Q: What does r2SCAN give for Sn substituting for Ti (site 1 of 2) in HfTi2Cr2N5 (R3m) (1 in 8) (remark: doubtful: it includes the strain energy of another functional's geometry)?
A: The substitution energy E_sub is 7.57 eV.

Task: estimate the PBEsol result for Sc2FeAl4Ge2 (I4/mmm, No. 139).
Answer: elastic modulus C33 201.2 GPa, elastic modulus C44 49.85 GPa, Poisson's ratio (Hill) 0.258, polycrystalline longitudinal sound velocity 6.397 km/s, transverse sound velocity v_t of the polycrystalline aggregate 3.656 km/s and θ_D from elastic constants 473.1 K

Task: estimate the PBEsol result for Pb4Se3 (C2/m, No. 12).
Answer: average volume per atom 28.8 A^3/atom

Task: estimate the SOGGA11 result for a mercury atom occupying a gallium lattice site (HgGa) in ordered In0.5Ga0.5S (I4/mcm, No. 140) (sublattice concentration 1/8) (remark: doubtful: it includes the strain energy of another functional's geometry).
Answer: substitution energy E_sub 1.50 eV

Q: What does PBEsol give for a (100)-cut slab of LaSnO (approximately 10 Å thick, indexed in the ordered unit cell, with Gd on the outermost La sites) (remark: doubtful)?
A: The density of states N(E) averaged over approximately E_F ± 0.2 eV is 0.238 states/eV per atom.

Q: What does r2SCAN give for a neutral Si vacancy (site 2 of 5) in GeSi5 (P-6m2) (48-atom cell, Ge-rich)?
A: The energy of formation is 2.80 eV.

Task: estimate the PBEsol+DMFT result for Ti3Cu4In (P4/mmm, No. 123).
Answer: largest lasting magnetic moment of any d shell in the paramagnetic regime 0.718 Bohr magnetons and instantaneous d-shell moment (maximum over sites) 1.756 Bohr magnetons

Q: What does HSE06 give for the (110) surface of Ta2SnO6 (C2/m) (3.5 Å film) (remark: doubtful: the cell's symmetry or starting geometry may have kept it from a lower structure)?
A: The electron affinity is 3.53 eV.